{"compound": "VWB2", "space_group": "Amm2", "method": "PET-OMat-S (machine-learned potential)", "volume per atom [Å³/atom]": 9.8}
{"compound": "Sr3ZnO4", "space_group": "Amm2", "method": "DFT-PBEsol", "remark": "doubtful", "m_h* (harmonic average over directions) [mₑ]": 3.379}
{"compound": "Ti₇Ni", "space_group": "#229", "method": "DFT-PBEsol", "min. optical phonon freq. at Γ (imag. as negative) [cm-1]": -166.7}
{"compound": "ordered Hf₀.₅Ti₀.₅Rh₃", "space_group": "#123", "system": "biaxially strained by +1.2% in the (001) plane", "method": "hybrid DFT (HSE06)", "mean density of states in a window of roughly ±0.2 eV centred on E_F [states/eV per atom]": 0.641, "strain energy E_s [meV per atom]": 4.805, "mean in-plane stress σ_∥ (positive = tensile) [GPa]": 4.303}
{"compound": "Nb₄N₃", "space_group": "#166", "method": "DFT-PBEsol", "mean density of states in a window of roughly ±0.2 eV centred on E_F [states/eV per atom]": 0.440}
{"compound": "Fe₃As₂O₈", "space_group": "#2", "system": "+2% biaxial (001) strain at constant perpendicular cell length", "method": "HISS", "largest local magnetic moment (spin contribution) [μB]": 3.566}
{"compound": "BaRhWO₆", "space_group": "#149", "method": "TPSS", "magnetization M [μB/atom]": 0.11}
{"compound": "AgC₂N₃ (silver dicyanamide)", "space_group": "#62", "method": "DFT-PBEsol", "remark": "doubtful", "m_h* (harmonic average over directions) [mₑ]": 1.194}